1. Fe3GaN (Pm-3m): RPBE (remark: doubtful: a missing or small moment may come from starting with too little spin, or none) heat of formation -0.02 eV/atom
2. Ni₅Au₈Cu₂ (Immm): PBE highest spin magnetic moment among all atomic sites 0.180 μ_B